Within r²SCAN, LuPdAl (Pnma, orthorhombic) (+1.5% uniaxial strain along [001]) is found to have a density of electronic states g(E) within roughly 0.4 eV on either side of the Fermi level of 0.430 states/eV per atom, a strain-induced change in total energy of 1.033 meV/atom and a σ_uniaxial (tensile > 0) of 1.156 GPa.

Cd4Sn2STe5 (P3m1) (on the lattice of Pb4Sn2STe5) was studied in HSE, where its density of electronic states g(E) within roughly 0.4 eV on either side of the Fermi level equals 0.109 states/eV per atom.

Within r2SCAN+rVV10, VPt2S6 (R-3) (no spin) is found to have a density of electronic states g(E) within roughly 0.4 eV on either side of the Fermi level of 0.760 states/eV per atom and an energy relative to the solution obtained from ferromagnetic initial spins of 423.9 meV per V atom.

Within r²SCAN, Lu6Zn4CdSi (Cmmm, orthorhombic) is found to have a density of electronic states g(E) within roughly 0.4 eV on either side of the Fermi level of 0.545 states/eV per atom, a polycrystalline shear modulus in the Voigt-Reuss-Hill approximation of 43.58 GPa, a Hill-averaged Young's modulus of 109.6 GPa, a ν_VRH of 0.257, a longitudinal wave speed cL in a polycrystal of 3.738 km s⁻¹ and a polycrystalline shear wave velocity of 2.137 km s⁻¹.